Simulation summary

Within LAK on r²SCAN geometries, a Zn atom (bonded to 4 O; 2.98 Å from the defect) at interstitial H (charge +1; as a hydroxyl; nearest metals Ga at 2.5 Å, In at 2.6 Å, In at 2.7 Å, In at 2.8 Å and In at 2.8 Å) in a-In–Ga–Zn–O with cation ratio In:Ga:Zn = 3:2:1 (remark: such values missed their lab check; a learned potential made the glass) is found to have a ⁶⁷Zn NQCC (C_Q) of 23.6 MHz. Within r²SCAN+rVV10, the etch step (*O)3SiF + H2O(g) → (*O)2SiF(OH) + *OH (H2O breaking the Si-O back bond) on α-cristobalite SiO2(101) with 4.9 NH2 per nm² (simulation box with 1.63 nm² in-plane area) (remark: the surface is metastable, as it has a lower form) is found to have a ΔZPE‡ (relative to the adsorbed state) of -0.10 eV, a ZPE correction to the transition-state energy relative to the separated reactants of 0.00 eV, a ΔE_ZPE of adsorption into the pre-reaction state of 0.1 eV and a ZPE correction to the reaction energy (separated reactants → product) of 0.10 eV. Within HSE06-D3(BJ)//r²SCAN+rVV10, the reaction Hf(NMe2)3* + F* + HNMe2(g) → Hf(NMe2)4* + HF(g) at a top Hf atom (originally bonded to 6 F) on HfOF2 in the amorphous phase (periodic surface cell, 1.39 nm² in area) (remark: not checked against measurements; one site of one small amorphous model) is found to have a reaction energy of the ligand's uptake of 1.49 eV. Within r²SCAN ΔSCF, Lu on Hf's site next to Zr on Hf's site in monoclinic HfO2 [P21/c] (charge -1, atom: Lu with 7 O at 2.15 to 2.33 Å, part of the defect) (remark: such values missed their lab check, which had only other elements) is found to have a Lu 4d core-level binding energy shift relative to substitutional Lu on the Hf site in charge state -1 of 0.03 eV, an initial-state contribution to the Lu 4d core-level shift relative to substitutional Lu on the Hf site in charge state -1 of 0.05 eV and a final-state screening term in ΔEB(Lu 4d) relative to Lu_Hf(q = -1) of -0.02 eV. One triplet O2 molecule in glassy Na2Si2O5 (one amorphous cell, at the diffusion path's bottleneck, nearest atom 0.59 Å from its center in the gas-free matrix, minimum penetrant–matrix distance O–O 2.21 Å) was studied in r²SCAN+rVV10 (remark: a learned potential made the glass; bonds of the glass change; the search can miss sites where the gas takes an electron or reacts; a lower path may be missing), where its diffusion jump length λ equals 0.7 Å, its maximum net displacement of a glass atom in the jump over the barrier equals 1.9 Å, its ETS − E(shallower site) for that single hop at coarser settings equals 0.20 eV and its diffusion barrier of that individual hop from its more stable site, with coarser settings equals 0.28 eV. Va_B–Si_B in hexagonal boron nitride (at the measured lattice, charge 0, atom: B with 2 N at 1.41 to 1.44 Å and 1 Si at 2.00 Å, 2.0 Å from the defect) was studied in PBEsol ΔSCF on r²SCAN geometries (remark: such values missed their lab check, which had only other elements), where its B 1s core-level shift relative to the perfect crystal equals -1.24 eV. gaseous MoCl(OMe) (name: chloro(methoxo)molybdenum) was studied in binary-encounter-Bethe (BEB) theory on G0W0 levels//ωB97X-D3(BJ) (remark: not checked against measurements), where its maximum total EI cross section equals 14.3 Å² and its energy of the electron-impact ionisation cross-section maximum equals 72 eV. Within hybrid DFT (HSE06), Re_In in zinc-blende indium monophosphide [F-43m] (most stable geometry for each charge state) is found to have a defect relaxation volume for q = 0 of -14.7 Å³, a slope of the defect formation energy versus biaxial strain in the (001) plane (tensile positive) for charge state 0 of 59 meV/% and a dE_f/dε (uniaxial stress ∥ [110], tensile ε > 0, q = 0) of 29 meV/%. Within r²SCAN+rVV10 on r²SCAN geometries, Sn_i in amorphous ZrO2 (charge state +4, averaged over cells) (remark: not checked against measurements; a learned potential made the glass; a saddle is unconfirmed; a lower path may be missing) is found to have a diffusion barrier for 10 Å of travel starting at the global-minimum site of 4.63 eV. Within DFT (r2SCAN), substitutional B on the Si site at the Si-terminated CoSi2(111)/Ti(0001) coincidence interface (0.86 nm² of interface per solute atom, supercell with 7:12 surface cells, rotation angle 10.9°, in-plane strains in Ti of -2.2% and -2.2%) (remark: not checked against measurements; an idealized interface, with no sites tried inside the Ti; the partner has distorted; the fracture surfaces are metastable; may depend strongly on the coverage; the host has moments that may be an artifact; the interface was relaxed in a higher electronic state; the conductor would break within itself first) is found to have a ΔE_seg^FS from substitutional bulk CoSi2 sites, solute on the Ti fracture surface (negative = bound) of -0.62 eV. Within RPBE//r²SCAN+rVV10, AlN(10-10) terminated by one NH2 per top Al and one H per top N, loaded with 8.6 HCl/nm² (periodic surface cell, 0.93 nm² in area) (remark: a rebuilt layer, which a real surface needn't reach) is found to have a ΔV_vac relative to the unmodified surface, referenced to the bulk-like potential in the slab interior of 1.12 eV. Within r²SCAN+rVV10, the etch step SOCl2(g) → Cl (on 4 Sr) + SOCl (on 1 O and 3 Sr), with the surface's Ti-O, Sr-O, Sr-O and Sr-O parted (SOCl2 breaking its S-Cl bond) on pristine tetragonal SrTiO3(001) with SrO termination (periodic surface cell, 1.21 nm² in area) (remark: the saddle covers only a later part of the step; the saddle may be that of another motion) is found to have a net Bader charge on the reacting Sr atom at the saddle point of 1.62 e, a net Bader charge on the reacting O atom at the saddle point of -1.39 e, a net Bader charge on the reacting S atom at the saddle point of 2.35 e and a net Bader charge on the reacting Cl atom at the saddle point of -0.83 e. The ligand transfer F* + BCl3 → Cl* + BFCl2, which hands Cl to a top Al atom (originally bonded to 2 O and 2 F) on fluorinated α-Al2O3(0001), with 10.2 F per nm² (1.37 nm² cell) was studied in RPBE//r²SCAN+rVV10 (remark: not checked against measurements; the starting site has a lower form), where its energy of the most stable bound state found, relative to the separated reactants equals 0.08 eV and its energy of the separated products relative to the most strongly bound state found equals -0.36 eV. A Zn atom (bonded to 4 O at 1.86 to 2.21 Å) in non-crystalline Ga-Zn oxide of metal composition Ga:Zn = 1:5 (non-defective cell, melt-quench realization 4) was studied in LAK on r²SCAN geometries (remark: such values missed their lab check; a learned potential made the glass), where its ⁶⁷Zn NQCC (C_Q) equals 49.9 MHz. Within DFT (r2SCAN), an O atom (bonded to 2 In and 1 Ga; 3.76 Å from the defect) (the lower in shift of 2 such) at interstitial H (charge +1; as a hydroxyl; nearest metals Ga at 2.2 Å, Ga at 2.4 Å, Ga at 2.5 Å, In at 2.9 Å and Ga at 3.3 Å) in non-crystalline In-Ga oxide of metal composition In:Ga = 1:2 (remark: not checked against measurements; a learned potential made the glass; without the cell's charged background, about 0.2 eV higher per unit of positive charge; with the core hole its sign may differ) is found to have an initial-state O 1s core-level shift (CLS) from the mean O binding energy in the defect-free film of -0.17 eV and an initial-state ΔBE(O 1s) vs. the same atom without the defect of 0.03 eV. Within ωB97X-D3(BJ), the gas-phase ligand substitution of VCl4 with SiH3N(CH3)2, giving V(N(CH3)2)Cl3 and releasing SiH3Cl is found to have a V-N distance (new bond, first product) of 1.77 Å, a Mayer bond order of the new V-N bond in the first product of 1.28, a q_Hirshfeld(V) in product 1 of 0.35 e, an interatomic distance R(Si-Cl) of the newly created bond in the second product of 2.05 Å, a Mayer bond order between the newly bonded Si and Cl atoms in the second product of 1.13 and a Hirshfeld charge on Si in the second product of 0.34 e.